formula, symmetry, case, functional, result
CuCmO2, R-3m, "temperature: 300, grain: 50", HSE06, "four-phonon scattering rate normalized to the total rate for heat-carrying phonons at 300 K (BTE at the HSE06 level) 14.9 %; phonon mean free path at 50% cumulative lattice thermal conductivity at 300 K (BTE, HSE06) 176.9 nm; κ_L/κ_L,bulk for a grain size of 50 nm (HSE06, 300 K) 34 %"
B2CrGaO6, #148, temperature: 300, HSE06, "four-phonon scattering rate normalized to the total rate for heat-carrying phonons at 300 K (BTE at the HSE06 level) 2.7 %; phonon mean free path at 50% cumulative lattice thermal conductivity at 300 K (BTE, HSE06) 64.4 nm; relative increase in HSE06 κ_ph at T = 300 K with all elements monoisotopic 2.0 %"
CuCdPt2O6, Cmmm, temperature: 300, HSE06, "four-phonon scattering rate normalized to the total rate for heat-carrying phonons at 300 K (BTE at the HSE06 level) 7.2 %; phonon mean free path at 50% cumulative lattice thermal conductivity at 300 K (BTE, HSE06) 123.4 nm"
LaCu2CmO4, #166, "temperature: 300, grain: 50", HSE06, "four-phonon scattering rate normalized to the total rate for heat-carrying phonons at 300 K (BTE at the HSE06 level) 18.0 %; phonon mean free path at 50% cumulative lattice thermal conductivity at 300 K (BTE, HSE06) 127.1 nm; κ_L/κ_L,bulk for a grain size of 50 nm (HSE06, 300 K) 37 %"
FeAlF6, R-3, temperature: 300, HSE06, "four-phonon scattering rate normalized to the total rate for heat-carrying phonons at 300 K (BTE at the HSE06 level) 13.0 %; phonon mean free path at 50% cumulative lattice thermal conductivity at 300 K (BTE, HSE06) 6.5 nm"